| compound | system | theory | remark | result |
|---|---|---|---|---|
| α-cristobalite SiO2(101) with 4.9 OCH3 per nm² | MoCl5 adsorbed, 1.63 nm² cell | transition-state theory on r2SCAN+rVV10 | not checked against measurements | Arrhenius activation energy for molecular desorption (250 °C) 0.71 eV; base-10 logarithm of the Arrhenius A factor for non-dissociative desorption in s⁻¹ at 250 °C 17.7; 150 °C rate constant for desorption as the intact molecule, as log10(k/s⁻¹) 9.2; 250 °C rate constant for desorption as the intact molecule, as log10(k/s⁻¹) 10.8; 350 °C rate constant for desorption as the intact molecule, as log10(k/s⁻¹) 11.9; 450 °C rate constant for desorption as the intact molecule, as log10(k/s⁻¹) 12.7 |
| amorphous HfO2 with 6.7 OH per nm² | reaction O-H* + Hf(NMe2)4 → O-Hf(NMe2)3* + HNMe2 (Hf(NMe2)4 = tetrakis(dimethylamido)hafnium) at a full inhibitor layer of pinacolborane (bound by HBpin + H* → BC6H12O2* + H2; 3.3 per nm²), less one molecule per cell,, 1.19 nm² cell, gas at 10 Pa | transition-state theory on optB88-vdW//r2SCAN+rVV10 | not checked against measurements; a surface atom is drawn up, over an unknown barrier; an unconfirmed saddle; one patch of a glass that a learned potential made; with estimated vibrations | log10 of the forward rate constant from the adsorbed state (s⁻¹) at 250 °C -17.0 |
| clean Cu(111) surface | reaction MoO2(acac)2 → C10H13MoO6* + H* (by C-H scission; MoO2(acac)2 = bis(acetylacetonato)dioxomolybdenum), supercell area of 1.48 nm² | optB88-vdW//r2SCAN+rVV10 | not checked against measurements | energy change of reaction from isolated reactants to adsorbed products -1.27 eV |
| clean W(110) surface | reaction C6H5* + H2O → C6H6 + OH* at a full inhibitor layer of C6H6 (bound by C6H6 → C6H5* + ½ H2; 2.7 per nm²), supercell area of 1.48 nm² | optB88-vdW//r2SCAN+rVV10 | r2SCAN+rVV10 missed its lab check on layers' densities and losses; includes a rearrangement of the surface | surface reaction barrier starting from the adsorbed state 0.11 eV |
| clean Mo(110) surface | reaction [CHO2]* + Mo(CO)6 → [CHO2]Mo(CO)5* + CO at a full inhibitor layer of HCOOH (bound by HCOOH → CHO2* + ½ H2; 7.2 per nm²), less one molecule per cell,, 10 Pa gas pressure, 1.54 nm² cell | transition-state theory on rev-vdW-DF2//r2SCAN+rVV10 | not checked against measurements; with estimated vibrations | log10 of the first-order rate constant for desorption of the gaseous product in s⁻¹ at 250 °C 2.3; log10 of the reaction probability per impingement at T = 250 °C -16.9 |
| bare Ru(0001) | reaction Ru(EtCp)2 → C14H17Ru* + H* (by C-H scission; Ru(EtCp)2 = bis(ethylcyclopentadienyl)ruthenium) at a full inhibitor layer of phenylphosphonic acid (bound by PhPO3H2 → PC6H6O3* + ½ H2; 1.9 per nm²), less one molecule per cell,, 1.57 nm² cell, gas at 10 Pa | transition-state theory on r2SCAN+rVV10 | not checked against measurements; with estimated vibrations | Arrhenius activation energy referenced to the adsorbed state at 250 °C 0.07 eV; base-10 logarithm of the Arrhenius A factor for reaction from the adsorbed precursor state in s⁻¹ at 250 °C 13.1; log10 of the forward rate constant from the adsorbed state (s⁻¹) at 250 °C 12.5; base-10 logarithm of the reverse rate coefficient in s⁻¹ at 250 °C 6.5; log10 of the reaction probability per impingement at T = 250 °C 0.0 |
| β-Si3N4(0001) with 6.0 OH and 6.0 NH per nm² | reaction O-H* + Mo(PhEt)2 → O-Mo(PhEt)(PhEt·H)* (Mo(PhEt)2 = bis(ethylbenzene)molybdenum), 1.50 nm² cell | HSE06-D3(BJ)//r2SCAN+rVV10 | not checked against measurements; the slab has a lower form | energy change of reaction from isolated reactants to adsorbed products -0.27 eV |
| TiN (100), bare | reaction Mo(CO)6 → Mo(CO)5* + CO* at a full inhibitor layer of pivalic acid (bound by tBuCOOH → C5H9O2* + ½ H2; 3.9 per nm²), less one molecule per cell,, supercell area of 1.78 nm² | optB88-vdW//r2SCAN+rVV10 | not checked against measurements | energy of the transition state with respect to the separated reactants 2.32 eV; ΔE_TS = E_TS(with inhibitor) − E_TS(without inhibitor), best site on each surface 3.14 eV |
| amorphous MoO3 with 4.1 OH per nm² (a model of molybdenum's native oxide), carrying the product of O-H* + Ru(tmm)(CO)3 → O-Ru(CO)3(tmm·H)* | reaction Ru(CO)3(tmm·H)* + H2 → Ru(CO)2(tmm·H)(H2)* + CO, 1.46 nm² cell | HSE06-D3(BJ)//r2SCAN+rVV10 | not checked against measurements; one patch of a glass that a learned potential made; the ligand could probably leave far faster unaided | surface reaction barrier starting from the adsorbed state 1.50 eV; energy of the transition state with respect to the separated reactants 1.28 eV |
| a-TiO2 with a surface OH coverage of 4.1 per nm² | reaction O-H* + TiCl4 → O-TiCl3* + HCl at a full inhibitor layer of acetylacetone (enol) (bound by Hacac + OH* → C5H7O2* + H2O; 2.0 per nm²), supercell area of 1.46 nm² | ωB97M-V//r2SCAN+rVV10 | not checked against measurements; one patch of a glass that a learned potential made | reaction energy to the fully separated products, referenced to the separated reactants -0.34 eV |